DFT results

compound	system	functional	remark	co-adsorption energy of both molecules before reaction (negative if bound) [eV]	reaction energy (from the separated reactants to the separated products) [eV]	reaction energy (from the separated reactants to the adsorbed products, before desorption) [eV]	desorption energy of both gaseous products [eV]
α-cristobalite SiO₂(101) surface with a single-silanol density of 4.9 nm⁻²	reaction O-SiH2I* + H2O + H2O → O-SiH2(OH)* + HI + H2O (co-reactant's ligand exchange; following O-H* + SiH2I2 → O-SiH2I* + HI; the grafted Si is bonded to one O of the surface), 1.63 nm² simulation cell	ωB97M-V//r2SCAN+rVV10 with a CCSD(T) cluster correction	not checked against measurements	-1.19	-0.11	-1.12	1.01